low-density amorphous InGaZnO₄ (5.24 g/cm³), O atom (bonded to 2 Ga and 1 Zn at 1.83 to 1.93 Å), defect-free, quenched sample 3 by LAK on r2SCAN geometries (remark: such values missed their lab check; a learned potential made the glass) -> nuclear quadrupole coupling constant C_Q of ¹⁷O 3.81 MHz